Calculated properties

We ran HSE06 on r2SCAN geometries on a Zn atom (bonded to 4 O at 1.90 to 2.06 Å) (the 2nd highest in coupling of 3 such) in amorphous In-Zn mixed oxide with a molar In-to-Zn ratio of 1:1 (pristine, quenched model 6) (remark: such values missed their lab check; a learned potential made the glass) and found that its C_Q(⁶⁷Zn) is 26.6 MHz.

When a Zn atom (bonded to 4 O; 3.91 Å from the defect) at interstitial H (charge +1; as a hydroxyl; nearest metals Zn at 2.3 Å, Zn at 2.4 Å, Zn at 2.5 Å, Zn at 2.6 Å and Zn at 3.1 Å) in amorphous In-Zn mixed oxide with a molar In-to-Zn ratio of 1:5 is calculated with LAK on r2SCAN geometries (remark: such values missed their lab check; a learned potential made the glass), the C_Q(⁶⁷Zn) is -19.3 MHz.

When a Zn atom (bonded to 5 O; to 4 O without the defect; 3.26 Å from the defect) at an O vacancy holding two H (charge +2; as one H on metal and a hydroxyl; the missing O was bonded to 2 Ga and 1 Zn; nearest metals Ga at 1.5 Å, Zn at 2.4 Å, Ga at 2.5 Å, Zn at 3.1 Å and Zn at 3.3 Å) in amorphous Ga-Zn oxide (Ga:Zn = 1:1) is calculated with DFT (r2SCAN) (remark: such values missed their lab check; a learned potential made the glass), the C_Q(⁶⁷Zn) is -10.7 MHz and the EFG asymmetry parameter η is 0.56.

When a Zn atom (bonded to 3 O and 1 H; to 4 O without the defect; 1.93 Å from the defect) at an O vacancy holding two H (charge 0; as two H on metals; the missing O was bonded to 2 Ga and 1 Zn; nearest metals Ga at 1.8 Å, Ga at 1.9 Å, Zn at 2.5 Å, Ga at 2.6 Å and Zn at 3.2 Å) in a-InGaZnO (In:Ga:Zn = 1:3:6) is calculated with HSE06 on r2SCAN geometries (remark: such values missed their lab check; a learned potential made the glass), the C_Q(⁶⁷Zn) is 41.2 MHz.

When a Zn atom (bonded to 3 O and 1 H; to 4 O without the defect; 1.67 Å from the defect) at an O vacancy holding one H (charge -1; as H on metal; the missing O was bonded to 2 In and 2 Zn; nearest metals Zn at 2.1 Å, Zn at 2.2 Å, In at 2.5 Å, In at 2.5 Å and In at 3.2 Å) in amorphous In-Zn mixed oxide with a molar In-to-Zn ratio of 2:1 is calculated with LAK on r2SCAN geometries (remark: such values missed their lab check; a learned potential made the glass; the structure isn't a minimum in HSE06; it may ionize in a larger cell; metals trap two of the electrons, and in HSE06 such forms are almost never as stable as charge +1; includes a lasting rearrangement of the glass), the C_Q(⁶⁷Zn) is -16.1 MHz.

We ran DFT (r2SCAN) on a Zn atom (with a share of the trapped electrons; neighbours O at 2.01, 2.02 and 2.05 Å; nearest metal In at 2.70 Å; 1.18 Å from the defect) at an O vacancy (charge 0; the missing O was bonded to 2 In and 1 Zn; nearest metals Zn at 1.2 Å, In at 1.9 Å, In at 2.1 Å, Zn at 3.2 Å and Zn at 3.4 Å) in amorphous In-Zn mixed oxide with a molar In-to-Zn ratio of 1:3 (remark: such values missed their lab check; a learned potential made the glass) and found that its C_Q(⁶⁷Zn) is -15.5 MHz and its EFG asymmetry parameter η is 0.34.

When a Zn atom (bonded to 4 O; 3.54 Å from the defect) at an O vacancy (charge 0; the missing O was bonded to 2 Ga and 1 Zn; nearest metals Ga at 1.6 Å, Zn at 1.8 Å, Ga at 2.3 Å, Ga at 2.5 Å and Zn at 3.4 Å) in amorphous Ga-Zn mixed oxide with a molar Ga-to-Zn ratio of 2:1 is calculated with DFT (r2SCAN) (remark: such values missed their lab check; a learned potential made the glass), the C_Q(⁶⁷Zn) is 11.8 MHz and the EFG asymmetry parameter η is 0.40.

When a Zn atom (bonded to 4 O; 3.94 Å from the defect) at an O vacancy with one H 2.6 Å away (charge -1; as H on metal; the missing O was bonded to 3 In and 1 Zn; the metals nearest to the vacant site are In at 1.8 Å, Zn at 2.3 Å, In at 2.3 Å, In at 2.6 Å and Zn at 2.8 Å) in a-InGaZnO (In:Ga:Zn = 2:1:3) is calculated with DFT (r2SCAN) (remark: such values missed their lab check; a learned potential made the glass; it may ionize in a larger cell; metals trap two of the electrons, and in HSE06 such forms are almost never as stable as charge +1), the C_Q(⁶⁷Zn) is 23.4 MHz and the EFG asymmetry parameter η is 0.86.

When a Zn atom (neighbours O at 1.95, 1.96, 1.97 and 2.00 Å; nearest metal In at 3.02 Å; 2.5 Å from the defect) at interstitial H (charge +1; as a hydroxyl; nearest metals Zn at 2.5 Å, In at 2.6 Å, In at 2.6 Å, In at 3.3 Å and Zn at 3.4 Å) in amorphous In-Ga-Zn oxide (In:Ga:Zn = 4:1:1) is calculated with HSE06 on r2SCAN geometries (remark: such values missed their lab check; a learned potential made the glass), the C_Q(⁶⁷Zn) is 14.9 MHz and the EFG asymmetry parameter η is 0.68.

We ran DFT (r2SCAN) on a Zn atom (bonded to 4 O; to 5 O without the defect; 3.13 Å from the defect) at an O vacancy holding one H (charge +1; as H on metal; the missing O was bonded to 3 Ga; nearest metals Ga at 1.8 Å, Ga at 2.3 Å, Ga at 3.1 Å, Zn at 3.1 Å and Ga at 3.5 Å) in amorphous Ga-Zn oxide (Ga:Zn = 5:1) (remark: such values missed their lab check; a learned potential made the glass) and found that its C_Q(⁶⁷Zn) is 27.1 MHz and its EFG asymmetry parameter η is 0.85.

We ran HSE06 on r2SCAN geometries on a Zn atom (neighbours O at 1.96, 1.96 and 2.03 Å; H at 1.62 Å; nearest metal In at 2.80 Å; 1.62 Å from the defect) at an O vacancy holding one H (charge -1; as H on metal; the missing O was bonded to 2 In and 2 Zn; nearest metals In at 1.9 Å, Zn at 2.1 Å, Zn at 2.1 Å, In at 2.2 Å and Zn at 3.5 Å) in amorphous In-Zn mixed oxide with a molar In-to-Zn ratio of 1:2 (remark: such values missed their lab check; a learned potential made the glass; it may ionize in a larger cell; metals trap two of the electrons, and in HSE06 such forms are almost never as stable as charge +1; the sign means little, as η is near 1) and found that its C_Q(⁶⁷Zn) is -18.3 MHz and its EFG asymmetry parameter η is 0.95.

We ran HSE06 on r2SCAN geometries on a Zn atom (bonded to 4 O at 1.87 to 2.12 Å) in amorphous In-Ga-Zn oxide (In:Ga:Zn = 1:2:1) (defect-free, quenched sample 8) (remark: such values missed their lab check; a learned potential made the glass) and found that its C_Q(⁶⁷Zn) is -24.1 MHz.

When a Zn atom (bonded to 4 O; 2.55 Å from the defect) at interstitial H (charge +1; as a hydroxyl; nearest metals Zn at 2.5 Å, Zn at 2.5 Å, Zn at 2.6 Å, Zn at 2.8 Å and Zn at 2.9 Å) in amorphous Ga-Zn mixed oxide with a molar Ga-to-Zn ratio of 1:5 is calculated with HSE06 on r2SCAN geometries (remark: such values missed their lab check; a learned potential made the glass; includes a lasting rearrangement of the glass), the C_Q(⁶⁷Zn) is 26.9 MHz.

When a Zn atom (bonded to 5 O; to 4 O without the defect; 2.42 Å from the defect) at interstitial H (charge -1; as a hydroxyl; nearest metals Zn at 2.4 Å, Zn at 2.4 Å, Zn at 2.4 Å, Ga at 2.6 Å and In at 2.7 Å) in amorphous In-Ga-Zn oxide (In:Ga:Zn = 5:1:6) is calculated with HSE06 on r2SCAN geometries (remark: such values missed their lab check; a learned potential made the glass; it may ionize in a larger cell; metals trap two of the electrons, and in HSE06 such forms are almost never as stable as charge +1; includes a lasting rearrangement of the glass), the C_Q(⁶⁷Zn) is 13.6 MHz.

When a Zn atom (bonded to 3 O and 1 H; to 4 O without the defect; 1.69 Å from the defect) at an O vacancy with one H 2.1 Å away (charge -1; as H on metal; the missing O was bonded to 1 Ga and 3 Zn; the metals nearest to the vacant site are Ga at 1.5 Å, Zn at 1.7 Å, Zn at 1.8 Å, Zn at 2.0 Å and Zn at 3.3 Å) in a-InGaZnO (In:Ga:Zn = 1:1:2) is calculated with LAK on r2SCAN geometries (remark: such values missed their lab check; a learned potential made the glass; it may ionize in a larger cell; metals trap two of the electrons, and in HSE06 such forms are almost never as stable as charge +1), the C_Q(⁶⁷Zn) is -10.3 MHz.

When a Zn atom (bonded to 4 O; 2.74 Å from the defect) at an O vacancy holding two H (charge +2; as one H on metal and a hydroxyl; the missing O was bonded to 2 In and 1 Zn; nearest metals Zn at 1.9 Å, In at 2.3 Å, In at 2.5 Å, Zn at 2.7 Å and In at 3.4 Å) in amorphous In-Zn mixed oxide with a molar In-to-Zn ratio of 5:1 is calculated with LAK on r2SCAN geometries (remark: such values missed their lab check; a learned potential made the glass), the C_Q(⁶⁷Zn) is 17.4 MHz.

When a Zn atom (bonded to 4 O at 1.93 to 2.00 Å) in a-InGaZnO (In:Ga:Zn = 3:1:1) (pristine, quenched model 6) is calculated with DFT (r2SCAN) (remark: such values missed their lab check; a learned potential made the glass), the C_Q(⁶⁷Zn) is -5.8 MHz and the EFG asymmetry parameter η is 0.65.

When a Zn atom (bonded to 4 O; 3.26 Å from the defect) at interstitial H (charge -1; as H on metal; nearest metals Ga at 1.7 Å, Zn at 1.7 Å, Ga at 2.6 Å, Zn at 2.9 Å and Zn at 3.3 Å) in amorphous Ga-Zn oxide (Ga:Zn = 1:2) is calculated with HSE06 on r2SCAN geometries (remark: such values missed their lab check; a learned potential made the glass; usually not the lowest form at this charge; the sign means little, as η is near 1), the C_Q(⁶⁷Zn) is -12.1 MHz.

We ran HSE06 on r2SCAN geometries on a Zn atom (bonded to 4 O; 3.45 Å from the defect) at an O vacancy (charge 0; the missing O was bonded to 2 In and 1 Ga; nearest metals In at 1.3 Å, In at 1.8 Å, Ga at 2.9 Å, Zn at 3.3 Å and Zn at 3.5 Å) in a-InGaZnO (In:Ga:Zn = 1:3:2) (remark: such values missed their lab check; a learned potential made the glass) and found that its C_Q(⁶⁷Zn) is 23.6 MHz.

When a Zn atom (bonded to 4 O; 3.49 Å from the defect) at interstitial H (charge -1; as H on metal; nearest metals In at 1.8 Å, In at 2.7 Å, Zn at 2.8 Å, Zn at 2.9 Å and Zn at 3.5 Å) in amorphous In-Ga-Zn oxide (In:Ga:Zn = 2:1:1) is calculated with DFT (r2SCAN) (remark: such values missed their lab check; a learned potential made the glass; usually not the lowest form at this charge), the C_Q(⁶⁷Zn) is 21.5 MHz and the EFG asymmetry parameter η is 0.89.

We ran DFT (r2SCAN) on a Zn atom (bonded to 4 O; 3.46 Å from the defect) at an O vacancy holding two H (charge 0; as two H on metals; the missing O was bonded to 1 In, 1 Ga and 2 Zn; nearest metals Ga at 1.8 Å, Zn at 2.1 Å, In at 2.4 Å, Zn at 2.6 Å and Ga at 3.3 Å) in amorphous In-Ga-Zn oxide (In:Ga:Zn = 1:1:4) (remark: such values missed their lab check; a learned potential made the glass) and found that its C_Q(⁶⁷Zn) is -19.7 MHz and its EFG asymmetry parameter η is 0.60.

We ran HSE06 on r2SCAN geometries on a Zn atom (bonded to 4 O; 2.37 Å from the defect) at interstitial H (charge -1; as a hydroxyl; nearest metals Zn at 2.4 Å, Zn at 2.5 Å, In at 2.7 Å, In at 3.0 Å and Zn at 3.1 Å) in amorphous In-Ga-Zn oxide (In:Ga:Zn = 5:1:3) (remark: such values missed their lab check; a learned potential made the glass; it may ionize in a larger cell; metals trap two of the electrons, and in HSE06 such forms are almost never as stable as charge +1; the sign means little, as η is near 1) and found that its C_Q(⁶⁷Zn) is -21.6 MHz.

We ran DFT (r2SCAN) on a Zn atom (bonded to 5 O; 2.85 Å from the defect) at interstitial H (charge +1; as a hydroxyl; nearest metals In at 2.3 Å, In at 2.5 Å, In at 2.6 Å, Zn at 2.7 Å and In at 2.8 Å) in a-InGaZnO (In:Ga:Zn = 3:2:1) (remark: such values missed their lab check; a learned potential made the glass) and found that its C_Q(⁶⁷Zn) is -26.9 MHz and its EFG asymmetry parameter η is 0.51.

We ran LAK on r2SCAN geometries on a Zn atom (bonded to 4 O; 3.23 Å from the defect) at an O vacancy with one H 2.2 Å away (charge -1; as H on metal; the missing O was bonded to 1 Ga and 2 Zn; the metals nearest to the vacant site are Zn at 1.6 Å, Ga at 1.7 Å, Zn at 1.7 Å, Zn at 2.7 Å and Zn at 3.3 Å) in InGaZnO4 in the amorphous phase (remark: such values missed their lab check; a learned potential made the glass; it may ionize in a larger cell; metals trap two of the electrons, and in HSE06 such forms are almost never as stable as charge +1; the sign means little, as η is near 1) and found that its C_Q(⁶⁷Zn) is -29.9 MHz.